Calculated properties

crystal & symmetry & system & method & remark & result \\
\hline
diamond-cubic germanium & - & aluminum–hydrogen complex (Al$_{Ge}$–H$_{i}$), at the measured lattice, charge 0, Cs symmetry & DFT (PBEsol) & the cell may be too small & H–Ge bond length at the defect (64-site supercell, single k-point) 1.633 Å; Al–H bond length at the defect (64-site supercell, single k-point) 1.716 Å \\
alpha-quartz GeO2 & P3121 & F on O's site next to interstitial H, charge 0, C1 symmetry & PBEsol at r2SCAN's lattice & - & d(H–Ge) at the defect 1.501 Å; d(F–Ge) at the defect 1.744 Å \\